First-principles data

At the r2SCAN level, Bi<sub>14</sub>O<sub>24</sub>W (P1) shows a m<sub>e</sub>* at 17° from the ab-plane normal of 0.86 m_0, an electron effective mass along a direction 21° from [1−10] of 1.1 m_0 and an electron effective mass along a direction 13° from [110] of 2.1 m_0.
According to r2SCAN+rVV10, BeCl<sub>4</sub>InNa (P2<sub>1</sub>/m) has an effective electron mass in the c direction of 0.76 m_0, an electron effective mass along b of 1.1 m_0 and a conduction-band effective mass along the bc-plane normal of 1.1 m_0.
According to r2SCAN, Ho2O2Se (P-3m1) has an electron effective mass in the ab plane of 0.58 m_0 and an effective electron mass in the c direction of 0.78 m_0.
According to r2SCAN+rVV10, Y3Ag3ZrSe8 (R-3m) has an electron effective mass in the ab plane of 0.97 m_0 and an effective electron mass in the c direction of 1.4 m_0.
According to r2SCAN, GeHPaPd (P3m1) has an electron effective mass in the ab plane of 6.0 m_0 and an effective electron mass in the c direction of 4.2 m_0.
According to r2SCAN+rVV10, AgCdGaTe<sub>3</sub> (Cm) has an electron effective mass along b of 0.062 m_0, a m<sub>e</sub>* at 11° from c of 0.10 m_0 and a m<sub>e</sub>* (11° from a*) of 0.11 m_0.
According to r2SCAN+rVV10, KTaI3Cl3 (R3m) has an electron effective mass in the ab plane of 1.4 m_0 and an effective electron mass in the c direction of 1.5 m_0.
At the r2SCAN level, NaNdMo2O8 (I-4) shows an electron effective mass in the ab plane of 1.6 m_0 and an effective electron mass in the c direction of 35 m_0.
At the r2SCAN+rVV10 level, C<sub>10</sub>H<sub>8</sub>CdCl<sub>2</sub>N<sub>2</sub> (Pban) shows an effective electron mass in the c direction of 2.0 m_0 and an electron effective mass m<sub>e</sub>* along the a direction of 26 m_0.
At the r2SCAN level, Bi<sub>2</sub>CoIrZr<sub>2</sub> (Pm) shows an electron effective mass m<sub>e</sub>* along the a direction of 1.1 m_0 and an electron effective mass along b of 2.0 m_0.
According to r2SCAN, ordered Ba0.5Ca0.5P2O6 (P2_1/c) has a m<sub>e</sub>* (7° from a*) of 0.52 m_0, a m<sub>e</sub>* at 7° from c of 0.54 m_0 and an electron effective mass along b of 0.55 m_0.
According to r2SCAN+U, Ba2MnNbO6 (Pnma) has an electron effective mass along b of 0.36 m_0, an electron effective mass m<sub>e</sub>* along the a direction of 6.2 m_0 and an effective electron mass in the c direction of 6.7 m_0.
According to r2SCAN+U, CrMnO<sub>12</sub>V<sub>4</sub> (P1) has an electron effective mass along a direction 4° from [100] of 5.3 m_0 and a m<sub>e</sub>* at 4° from the ab-plane normal of 34 m_0.
At the r2SCAN+rVV10 level, Cl<sub>8</sub>Na<sub>2</sub>Pb<sub>3</sub> (C2/m) shows an electron effective mass along b of 0.45 m_0, a m<sub>e</sub>* at 5° from c of 0.57 m_0 and a m<sub>e</sub>* (5° from a*) of 1.9 m_0.
According to r2SCAN+rVV10, BaO<sub>3</sub>Sn<sub>2</sub> (Pca2<sub>1</sub>) has an effective electron mass in the c direction of 0.32 m_0, an electron effective mass m<sub>e</sub>* along the a direction of 1.8 m_0 and an electron effective mass along b of 5.7 m_0.
According to r2SCAN, Li2Ba2US5 (C2/m) has an electron effective mass along b of 3.2 m_0.